compound & symmetry & theory & result & experiment \\
\hline
β1-K₂ThF₆ & - & r2SCAN+rVV10 & density 5.06 g/cm³; energy above competing phases -34 meV/atom; cohesive energy 5.43 eV/atom & density 4910 kg/m³ (hexagonal) \\
SrPt₂As₂ & I4/mmm & r2SCAN+rVV10 & density 10.30 g/cm³; cohesive energy 4.80 eV/atom; states at Fermi level 0.381 per eV per atom & - \\